First-principles data

Calculations on a (100)-oriented surface of PdBaSi [P2_13] (Pd-terminated, with Ba beneath) with r²SCAN yield a work function of 2.9 eV.
With r²SCAN, we obtain for a (101)-oriented surface of Al2HfGe [I4/mmm] (Al-terminated, with Hf beneath) a work function of 4.5 eV.
With r²SCAN, we obtain for a (110)-oriented surface of MgTm2Ge2 [P4/mbm] (terminated by a half layer of Mg, with Tm beneath) a work function of 3.4 eV.
Calculations on a (10-11)-oriented surface of MgZn2-type Re2Nd (terminated by a half layer of Re, with NdRe beneath) with r²SCAN yield a work function of 2.8 eV.
Calculations on a (110)-oriented surface of ZrSc3N4 [Cmmm] (terminated by a half layer of Sc, with 2 N beneath) with r²SCAN yield a work function of 3.4 eV.
Calculations on a (110)-oriented surface of Mg23La6C [Fm-3m] (terminated by a half layer of Mg, with 2 La beneath) with r²SCAN yield a work function of 3.3 eV.
Calculations on a (111)-oriented surface of InPt4Ce [F-43m] (terminated by 3 Pt, with In beneath) with r²SCAN yield a work function of 4.6 eV.
Calculations on a (011)-oriented surface of Fe3B4 [Immm] (B-terminated, with Fe beneath) with r²SCAN yield a work function of 5.2 eV.
With r²SCAN, we obtain for the (01-12) surface of SrRu3O12 [R3c] (ending in O over O) a work function of 6.2 eV.
With r²SCAN, we obtain for a (001)-oriented surface of Sn3Mn [Cmce] (Sn-terminated, with 2 Mn beneath) a work function of 4.2 eV.
Calculations on a (100)-oriented surface of Zn3Ni2Ge [Fd-3m] (terminated by a half layer of Zn, with Zn beneath) with r²SCAN yield a work function of 4.3 eV.
With r²SCAN, we obtain for a (10-10)-oriented surface of trivanadium tetrasulfide (V3S4) [P6_3/m] (terminated by a half layer of S, with S and VS beneath) a work function of 5.1 eV.